{"compound": "thermal ALD of RuAl on Al-terminated RuAl(100) from Ru(chd)(CO)3, then Al(CH3)3", "system": "doses: 10 Pa for 2 s then 100 Pa for 10 s, with 5 s purges, chd: 1,3-cyclohexadiene", "method": "a mean-field microkinetic model on optB88-vdW//rev-vdW-DF2 (worse than guessing on published processes)", "remark": "this model missed its lab check; growth from the precursor alone may be false; the model has no sink for the precursor's carbon, so any that stays limits growth; no growth of RuAl, with solid Al2O3 favoured; that may be false, as this functional puts deposition too far uphill; not yet steady", "net Al growth per cycle (200 °C) [atoms/nm²]": 0.013, "net Ru growth per cycle (200 °C) [atoms/nm²]": 0.00, "net Al growth per cycle (300 °C) [atoms/nm²]": 0.021, "net Ru growth per cycle (300 °C) [atoms/nm²]": 0.00}
{"compound": "thermal ALD of RhAl on Al/Rh-terminated RhAl(110) from Rh(C2H4)2Cp, then Al(CH3)3", "system": "doses: 10 Pa for 2 s then 100 Pa for 10 s, with 5 s purges", "method": "a mean-field microkinetic model on optB88-vdW//rev-vdW-DF2 (worse than guessing on published processes)", "remark": "this model missed its lab check; the model has no sink for the precursor's carbon, so any that stays limits growth; no growth of RhAl, with solid C favoured; that may be false, as this functional puts deposition too far uphill; not yet steady", "net Al growth per cycle (200 °C) [atoms/nm²]": 0.00, "net Rh growth per cycle (200 °C) [atoms/nm²]": 0.00, "net Al growth per cycle (300 °C) [atoms/nm²]": 0.082, "net Rh growth per cycle (300 °C) [atoms/nm²]": 0.00, "net Al growth per cycle (400 °C) [atoms/nm²]": 0.00, "net Rh growth per cycle (400 °C) [atoms/nm²]": 0.00}
{"compound": "thermal ALD of CuAl2 on Al-terminated θ-CuAl2(001) from Cu(P(CH3)3)Cp, then Al(CH3)3, then H2", "system": "doses: 10 Pa for 2 s then 100 Pa for 10 s then 100 Pa for 10 s, with 5 s purges", "method": "a mean-field microkinetic model on r2SCAN+rVV10//rev-vdW-DF2 (worse than guessing on published processes)", "remark": "this model missed its lab check; the precursor already loosens a ligand as it lands; the model has no sink for the precursor's carbon, so any that stays limits growth; saturation is unsure, as dense layers rebuild the surface; the cycles deposit an excess of the co-reactant's metal, off the film's composition, with solid C favoured; the amount may depend on the film's assumed reach; the co-reactant alone keeps depositing its own metal", "net Al growth per cycle (400 °C) [atoms/nm²]": 66, "net Cu growth per cycle (400 °C) [atoms/nm²]": 15}